Crystal, Space group, Method, Result
Y8BSe3S4, "R-3m, rhombohedral", r2SCAN, centre of gravity of the occupied S 3p states with respect to the Fermi energy -5.21 eV
Sc2GaC, "C2/c, monoclinic", r2SCAN, centre of gravity of the occupied C 2p states with respect to the Fermi energy -1.78 eV
BaCuPuTe4, "P21/m, monoclinic", r²SCAN+rVV10, centre of gravity of the occupied Pu 5f states with respect to the Fermi energy -1.10 eV; per-atom electron population of the occupied Te(5s) states 1.8; centre of gravity of the occupied Te 5s states with respect to the Fermi energy -10.82 eV; per-atom electron population of the occupied Te(5p) states 4.6; centre of gravity of the occupied Te 5p states with respect to the Fermi energy -2.38 eV
antiperovskite Y3TlC, -, r2SCAN, centre of gravity of the occupied C 2p states with respect to the Fermi energy -2.02 eV
CsTlPbBi2, "I-4m2, tetragonal", r²SCAN+rVV10, centre of gravity of the occupied Pb 6s states with respect to the Fermi energy -8.43 eV; per-atom electron population of the occupied Pb(6p) states 2.1; centre of gravity of the occupied Pb 6p states with respect to the Fermi energy -2.72 eV; per-atom electron population of the occupied Bi(6s) states 1.8; centre of gravity of the occupied Bi 6s states with respect to the Fermi energy -10.86 eV; per-atom electron population of the occupied Bi(6p) states 3.4
YSc4Sb5, "Immm, orthorhombic", r²SCAN+rVV10, centre of gravity of the occupied Sb 5p states with respect to the Fermi energy -2.46 eV
PaMnFeP2, "I-4m2, tetragonal", r2SCAN, centre of gravity of the occupied Fe 3d states with respect to the Fermi energy -2.23 eV; per-atom electron population of the occupied P(3p) states 3.4; centre of gravity of the occupied P 3p states with respect to the Fermi energy -5.17 eV
BaSnP, "P4/nmm, tetragonal", r²SCAN+rVV10, centre of gravity of the occupied P 3p states with respect to the Fermi energy -1.85 eV
BaSbSe3, "P21/c, monoclinic", r²SCAN+rVV10, centre of gravity of the occupied Se 4p states with respect to the Fermi energy -2.71 eV
Y5SbS5, C2/m, r²SCAN+rVV10, centre of gravity of the occupied S 3p states with respect to the Fermi energy -4.54 eV
Ba2InSb2, "Cmc21, orthorhombic", r²SCAN+rVV10, centre of gravity of the occupied Sb 5s states with respect to the Fermi energy -9.24 eV; per-atom electron population of the occupied Sb(5p) states 4.3; centre of gravity of the occupied Sb 5p states with respect to the Fermi energy -2.27 eV
Ag4SbS4, "Cmcm, orthorhombic", r2SCAN, centre of gravity of the occupied S 3p states with respect to the Fermi energy -3.46 eV
Y5AsTe5, "C2/m, monoclinic", r²SCAN+rVV10, centre of gravity of the occupied Te 5s states with respect to the Fermi energy -12.15 eV; per-atom electron population of the occupied Te(5p) states 4.6; centre of gravity of the occupied Te 5p states with respect to the Fermi energy -3.75 eV
La6SnBi2Te3, "C2/m, monoclinic", r²SCAN+rVV10, centre of gravity of the occupied Te 5s states with respect to the Fermi energy -12.02 eV; per-atom electron population of the occupied Te(5p) states 4.4; centre of gravity of the occupied Te 5p states with respect to the Fermi energy -3.80 eV
MnIn4SnS8, "R3m, rhombohedral", r2SCAN, centre of gravity of the occupied Sn 5s states with respect to the Fermi energy -6.19 eV; per-atom electron population of the occupied Sn(5p) states 1.7; per-atom electron population of the occupied S(3p) states 4.7; centre of gravity of the occupied S 3p states with respect to the Fermi energy -3.82 eV
NiAlTe, "R3m, rhombohedral", r²SCAN+rVV10, centre of gravity of the occupied Te 5p states with respect to the Fermi energy -3.81 eV
Lu2Mn12P7, "P-6, hexagonal", r2SCAN, centre of gravity of the occupied P 3p states with respect to the Fermi energy -4.89 eV
Y6Sb3PSe2, "C2/m, monoclinic", r²SCAN+rVV10, centre of gravity of the occupied P 3p states with respect to the Fermi energy -3.32 eV; per-atom electron population of the occupied Se(4p) states 4.7; centre of gravity of the occupied Se 4p states with respect to the Fermi energy -4.88 eV
Rb2Cu2ScS4, "C2/m, monoclinic", r2SCAN, centre of gravity of the occupied S 3p states with respect to the Fermi energy -2.72 eV
InTiSe2, "R3m, rhombohedral", r2SCAN, centre of gravity of the occupied Se 4p states with respect to the Fermi energy -3.62 eV
La4SbAs2S, "Imma, orthorhombic", r²SCAN+rVV10, centre of gravity of the occupied Sb 5p states with respect to the Fermi energy -2.20 eV; per-atom electron population of the occupied As(4s) states 1.5; centre of gravity of the occupied As 4s states with respect to the Fermi energy -10.41 eV; per-atom electron population of the occupied As(4p) states 3.8; centre of gravity of the occupied As 4p states with respect to the Fermi energy -2.44 eV; per-atom electron population of the occupied S(3p) states 4.7
Sr5LaTe6, "C2/m, monoclinic", r²SCAN+rVV10, centre of gravity of the occupied Te 5p states with respect to the Fermi energy -3.72 eV
Ta2WTe2Se4, "P3m1, trigonal", r²SCAN+rVV10, centre of gravity of the occupied Te 5p states with respect to the Fermi energy -3.11 eV; per-atom electron population of the occupied Se(4p) states 4.4; centre of gravity of the occupied Se 4p states with respect to the Fermi energy -3.19 eV
La4GePSe2, "P2/m, monoclinic", r²SCAN+rVV10, centre of gravity of the occupied Ge 4p states with respect to the Fermi energy -1.28 eV; per-atom electron population of the occupied P(3p) states 3.8; centre of gravity of the occupied P 3p states with respect to the Fermi energy -2.47 eV; per-atom electron population of the occupied Se(4p) states 4.5; centre of gravity of the occupied Se 4p states with respect to the Fermi energy -3.98 eV
Sn4AsTe2S, "P2/m, monoclinic", r²SCAN+rVV10, centre of gravity of the occupied As 4p states with respect to the Fermi energy -3.13 eV; per-atom electron population of the occupied Te(5s) states 1.8; centre of gravity of the occupied Te 5s states with respect to the Fermi energy -11.44 eV; per-atom electron population of the occupied Te(5p) states 4.3; centre of gravity of the occupied Te 5p states with respect to the Fermi energy -2.99 eV; per-atom electron population of the occupied S(3p) states 4.6
ZrSnSb, "P4/nmm, tetragonal", r2SCAN, centre of gravity of the occupied Sb 5s states with respect to the Fermi energy -9.06 eV; per-atom electron population of the occupied Sb(5p) states 3.5; centre of gravity of the occupied Sb 5p states with respect to the Fermi energy -2.42 eV
LaNiRhP2, "P4/nmm, tetragonal", r2SCAN, centre of gravity of the occupied Rh 4d states with respect to the Fermi energy -3.37 eV; per-atom electron population of the occupied P(3p) states 3.5; centre of gravity of the occupied P 3p states with respect to the Fermi energy -4.60 eV
CsGdAuTe3, "Cmcm, orthorhombic", r²SCAN+rVV10, centre of gravity of the occupied Au 5d states with respect to the Fermi energy -3.94 eV; per-atom electron population of the occupied Te(5s) states 1.8; centre of gravity of the occupied Te 5s states with respect to the Fermi energy -10.58 eV; per-atom electron population of the occupied Te(5p) states 4.6; centre of gravity of the occupied Te 5p states with respect to the Fermi energy -1.85 eV
RbNaInI6, P1, r²SCAN+rVV10, centre of gravity of the occupied I 5p states with respect to the Fermi energy -2.70 eV
V2AlSb3, P-4m2, r2SCAN, centre of gravity of the occupied Sb 5p states with respect to the Fermi energy -3.78 eV
CuGa2Se4, "P-42m, tetragonal", r2SCAN, centre of gravity of the occupied Se 4p states with respect to the Fermi energy -2.75 eV
CsYbInSe3, "Cmcm, orthorhombic", r²SCAN+rVV10, centre of gravity of the occupied In 5s states with respect to the Fermi energy -7.84 eV; per-atom electron population of the occupied In(5p) states 1.6; per-atom electron population of the occupied Se(4p) states 4.7; centre of gravity of the occupied Se 4p states with respect to the Fermi energy -3.79 eV